## RbHBrI (Pm)
DFT-PBEsol results
volume: 41 Å³/atom

## Y2Ni4Ge2SbAs (Amm2)
MS-B86bl results
volume: 17 Å³/atom